Task: estimate the r2SCAN+rVV10 result for trigonal Po1 Te1 in P-3m1.
Answer: K$_0$ 26 GPa

Task: estimate the r²SCAN result for triclinic ordered Sr$_{0.25}$Ca$_{0.75}$SbS$_2$F in P1.
Answer: K$_0$ 28 GPa

Task: estimate the r2SCAN+rVV10 result for orthorhombic C2 N4 Th1 in Fddd.
Answer: K$_0$ 126 GPa

Q: What does r2SCAN+rVV10 give for Cs2Te2S in Pnma?
A: The K$_0$ is 14 GPa.